{"formula": "Bi_5 on clean Ge(100)-p(2×2) with buckled dimers", "case": "minimum-energy configuration found, non-reacted with the surface", "xc": "rev-vdW-DF2", "remark": "the same calculation in r2SCAN+rVV10 missed its lab check; may include a change of the surface itself", "energy released per atom when isolated adatoms aggregate into the cluster (positive if exothermic) [eV]": 0.50, "detachment energy of one atom to an isolated adatom [eV]": 0.17}
{"formula": "Ni_2 on bare wz-ZnO(101̄0)", "case": "minimum-energy configuration found, non-reacted with the surface", "xc": "r2SCAN+rVV10", "remark": "this method missed its lab check; the intact adatom is only metastable", "energy released per atom when isolated adatoms aggregate into the cluster (positive if exothermic) [eV]": 0.52, "detachment energy of one atom to an isolated adatom [eV]": 1.05}
{"formula": "4-atom Zn nanocluster on β-Si₃N₄(101̄0) whose surface holds 4.5 NH₂ and 4.5 NH per nm²", "case": "minimum-energy configuration found, non-reacted with the surface", "xc": "GGA-PBEsol", "remark": "the same calculation in r2SCAN+rVV10 missed its lab check; may include a change of the surface itself", "energy released per atom when isolated adatoms aggregate into the cluster (positive if exothermic) [eV]": 0.49, "detachment energy of one atom to an isolated adatom [eV]": 1.11, "E_f/atom, referenced to the bulk metal [eV]": 0.98, "E_b/n relative to isolated gas-phase atoms (positive = bound) [eV]": 0.60, "E_2 + E_2 − E_N (adsorbed clusters, N the total number of atoms) [eV]": 1.61}
{"formula": "a 4-atom Nb cluster on monolayer WSe2", "case": "lowest form found, unreacted with the surface", "xc": "r2SCAN+rVV10", "remark": "this method missed its lab check; the intact adatom is only metastable", "energy released per atom when isolated adatoms aggregate into the cluster (positive if exothermic) [eV]": 2.06, "detachment energy of one atom to an isolated adatom [eV]": 3.08}
{"formula": "Al_5 cluster on monolayer MoSe₂", "case": "minimum-energy configuration found, non-reacted with the surface", "xc": "rev-vdW-DF2", "remark": "the same calculation in r2SCAN+rVV10 missed its lab check", "energy released per atom when isolated adatoms aggregate into the cluster (positive if exothermic) [eV]": 0.68, "detachment energy of one atom to an isolated adatom [eV]": 0.81, "E_f/atom, referenced to the bulk metal [eV]": 1.30, "E_b/n relative to isolated gas-phase atoms (positive = bound) [eV]": 2.04, "E_3 + E_2 − E_N (adsorbed clusters, N the total number of atoms) [eV]": 1.90}
{"formula": "a 2-atom Fe cluster on 4H-SiC(0001), with one H on each top Si atom", "case": "lowest form found, including any reaction with the surface", "xc": "HSE06+D3(BJ)//r2SCAN+rVV10", "remark": "the same calculation in r2SCAN+rVV10 missed its lab check; it reacts with the surface, and a lower structure may well be missing", "energy released per atom when isolated adatoms aggregate into the cluster (positive if exothermic) [eV]": 0.47, "E_b/n relative to isolated gas-phase atoms (positive = bound) [eV]": 1.43}
{"formula": "Au 4-mer on Si(111) with a complete CH₃ termination of one CH₃ on every top Si atom", "case": "minimum-energy configuration found, non-reacted with the surface", "xc": "HSE06+D3(BJ)//r2SCAN+rVV10", "remark": "the same calculation in r2SCAN+rVV10 missed its lab check; may include a change of the surface itself; an atom lies within the surface; includes the cost of raising sunken adatoms to the surface; the intact adatom is only metastable; rests on an intact structure that is metastable against reacting with the surface", "energy released per atom when isolated adatoms aggregate into the cluster (positive if exothermic) [eV]": 1.32}
{"formula": "Sb_5 cluster on the clean distorted cubic TaN(100) surface", "case": "minimum-energy configuration found, non-reacted with the surface", "xc": "RPBE", "remark": "the same calculation in r2SCAN+rVV10 missed its lab check; a larger cell may hold a lower, longer shape; a soft, vacancy-free slab, unlike the real crystal", "energy released per atom when isolated adatoms aggregate into the cluster (positive if exothermic) [eV]": 0.44, "detachment energy of one atom to an isolated adatom [eV]": 0.17}
{"formula": "a 3-atom Ag cluster on hydroxylated monoclinic HfO2(-111), with 2.3 terminal OH and 2.3 bridging OH per nm²", "case": "lowest form found, unreacted with the surface", "xc": "r2SCAN+rVV10", "remark": "this method missed its lab check", "energy released per atom when isolated adatoms aggregate into the cluster (positive if exothermic) [eV]": 0.88, "detachment energy of one atom to an isolated adatom [eV]": 0.81, "E_f/atom, referenced to the bulk metal [eV]": 1.42, "E_b/n relative to isolated gas-phase atoms (positive = bound) [eV]": 1.75}
{"formula": "In_4/β-Mo₂N(001) (bare surface)", "case": "minimum-energy configuration found, non-reacted with the surface", "xc": "r2SCAN+rVV10", "remark": "this method missed its lab check; the slab's magnetism may be an artefact", "energy released per atom when isolated adatoms aggregate into the cluster (positive if exothermic) [eV]": 0.14, "detachment energy of one atom to an isolated adatom [eV]": 0.19, "E_b/n relative to isolated gas-phase atoms (positive = bound) [eV]": 3.28, "E_2 + E_2 − E_N (adsorbed clusters, N the total number of atoms) [eV]": 0.55}
{"formula": "Pt_4 cluster on monolayer MoTe₂", "case": "minimum-energy configuration found, non-reacted with the surface", "xc": "r2SCAN+rVV10", "remark": "this method missed its lab check", "energy released per atom when isolated adatoms aggregate into the cluster (positive if exothermic) [eV]": 0.56, "detachment energy of one atom to an isolated adatom [eV]": 1.47, "E_f/atom, referenced to the bulk metal [eV]": 1.94, "E_b/n relative to isolated gas-phase atoms (positive = bound) [eV]": 4.17, "E_2 + E_2 − E_N (adsorbed clusters, N the total number of atoms) [eV]": 2.30}
{"formula": "cluster of 2 Rh atoms on a single layer of 1T-PtSe₂", "case": "minimum-energy configuration found, non-reacted with the surface", "xc": "HSE06+D3(BJ)//r2SCAN+rVV10", "remark": "the same calculation in r2SCAN+rVV10 missed its lab check; rests on an intact structure that is metastable against reacting with the surface", "energy released per atom when isolated adatoms aggregate into the cluster (positive if exothermic) [eV]": 0.27}
{"formula": "6-atom Ag nanocluster on W(110) with O occupying threefold hollows in a (2×1) superstructure at 50% of a monolayer", "case": "minimum-energy configuration found, non-reacted with the surface", "xc": "r2SCAN+rVV10", "remark": "this method missed its lab check; a larger cell may hold a lower, longer shape; the flat form isn't level", "energy released per atom when isolated adatoms aggregate into the cluster (positive if exothermic) [eV]": 0.04, "detachment energy of one atom to an isolated adatom [eV]": 0.23, "E_f/atom, referenced to the bulk metal [eV]": 0.62, "E_b/n relative to isolated gas-phase atoms (positive = bound) [eV]": 2.55, "E_4 + E_2 − E_N (adsorbed clusters, N the total number of atoms) [eV]": -0.07, "E_3 + E_3 − E_N (adsorbed clusters, N the total number of atoms) [eV]": -0.75}
{"formula": "GaN(101̄0)-supported Mn_6 cluster (bare support)", "case": "minimum-energy configuration found, non-reacted with the surface", "xc": "HSE06+D3(BJ)//r2SCAN+rVV10", "remark": "the same calculation in r2SCAN+rVV10 missed its lab check; the intact adatom is only metastable; a larger cell may hold a lower, longer shape; the flat form isn't level", "energy released per atom when isolated adatoms aggregate into the cluster (positive if exothermic) [eV]": 0.31}
{"formula": "a 6-atom Sb cluster on bare TaC(100)", "case": "lowest form found, unreacted with the surface", "xc": "GGA-PBEsol", "remark": "the same calculation in r2SCAN+rVV10 missed its lab check", "energy released per atom when isolated adatoms aggregate into the cluster (positive if exothermic) [eV]": -0.27, "detachment energy of one atom to an isolated adatom [eV]": -0.21, "E_b/n relative to isolated gas-phase atoms (positive = bound) [eV]": 3.33, "E_3 + E_3 − E_N (adsorbed clusters, N the total number of atoms) [eV]": -0.29}
{"formula": "cluster of 4 Ir atoms on α-cristobalite SiO₂(101) with 4.9 surface Cl per nm²", "case": "minimum-energy configuration found, non-reacted with the surface", "xc": "HSE06+D3(BJ)//r2SCAN+rVV10", "remark": "the same calculation in r2SCAN+rVV10 missed its lab check; a much lower form may have been missed; rests on an intact structure that is metastable against reacting with the surface; the flat form may be barely stable, or a saddle; the heaped form may be barely stable, or a saddle", "energy released per atom when isolated adatoms aggregate into the cluster (positive if exothermic) [eV]": 1.70, "E_b/n relative to isolated gas-phase atoms (positive = bound) [eV]": 3.25}